ordered Hf$_{0.25}$Zr$_{0.75}$Se$_{3}$ in Cm, #8 by HSE06+D3 → mean distance from Hf to its 8 nearest neighbours 2.748 Å, mean distance from Zr to its 8 nearest neighbours 2.766 Å
NiNbO$_{4}$(110) surface in I4$_{1}$md, #109, 9.3 Å thick film by GGA-PBEsol → calculated band gap 0.27 eV
Hf5Si3 in P63/mcm, W substituting for Si, 1 in 12 by optB88-vdW (remark: doubtful: it includes the strain energy of another functional's geometry) → substitution energy 2.77 eV
NaAg$_{3}$Al$_{2}$B$_{2}$S$_{8}$ in C2, #5 by GGA-PBEsol → volume 18.5 Å³ per atom
CePdP in P6$_{3}$/mmc, #194 by HSE12s → density of states within about 0.4 eV of the Fermi level 0.242 states/eV per atom, spin polarisation near the Fermi level 13.82 %, largest spin moment on one atom 0.992 μB
RhF$_{3}$ in Fd$\bar{3}$m, #227, neutral Rh vacancy defect, cell size N$_{atoms}$ = 32 by r2SCAN+D3(BJ) → net spin moment of the cell 3 μB, largest spin moment on one atom 0.593 μB
V2RhC in P63/mmc, neutral V vacancy, 32-atom cell by r²SCAN → density of states within about 0.4 eV of the Fermi level 0.764 states/eV per atom
Ta$_{4}$InSnC$_{2}$ in Amm2, #38 by SevenNet-l3i5 (machine-learned potential) → volume 16.0 Å³ per atom